{"formula": "ZnNiLa2", "sg": "Amm2", "case": "(001)-plane biaxial strain: -1.5%", "xc": "PBEsol+DMFT", "maximum long-time d-shell magnetic moment in the paramagnetic phase [Bohr magnetons]": 0.035, "max. d-shell μ_inst [Bohr magnetons]": 1.012, "mass enhancement m*/m": 1.056}
{"formula": "A15 AuTi3", "xc": "PBEsol+DMFT", "maximum long-time d-shell magnetic moment in the paramagnetic phase [Bohr magnetons]": 0.208, "max. d-shell μ_inst [Bohr magnetons]": 1.666, "mass enhancement m*/m": 1.228}
{"formula": "ZnVSrF6", "sg": "P312", "xc": "PBEsol+DMFT", "maximum long-time d-shell magnetic moment in the paramagnetic phase [Bohr magnetons]": 2.993, "max. d-shell μ_inst [Bohr magnetons]": 3.019}
{"formula": "1T-niobium(IV) selenide", "case": "uniaxial strain ε = -0.75% along [1-100]", "xc": "PBEsol+DMFT", "maximum long-time d-shell magnetic moment in the paramagnetic phase [Bohr magnetons]": 0.178, "max. d-shell μ_inst [Bohr magnetons]": 1.714, "mass enhancement m*/m": 1.133}
{"formula": "Pd3MoTi2Ge3", "sg": "Amm2", "xc": "PBEsol+DMFT", "maximum long-time d-shell magnetic moment in the paramagnetic phase [Bohr magnetons]": 0.298, "max. d-shell μ_inst [Bohr magnetons]": 1.843, "mass enhancement m*/m": 1.249}
{"formula": "PbRu2O6", "sg": "P-31m", "xc": "PBEsol+DMFT", "maximum long-time d-shell magnetic moment in the paramagnetic phase [Bohr magnetons]": 0.773, "max. d-shell μ_inst [Bohr magnetons]": 1.829, "mass enhancement m*/m": 1.855}
{"formula": "manganese aluminum", "sg": "Cmcm", "xc": "PBEsol+DMFT", "maximum long-time d-shell magnetic moment in the paramagnetic phase [Bohr magnetons]": 2.786, "max. d-shell μ_inst [Bohr magnetons]": 3.138}
{"formula": "NbNaRb2Se4", "sg": "I-42m", "xc": "PBEsol+DMFT", "maximum long-time d-shell magnetic moment in the paramagnetic phase [Bohr magnetons]": 0.058, "max. d-shell μ_inst [Bohr magnetons]": 1.662}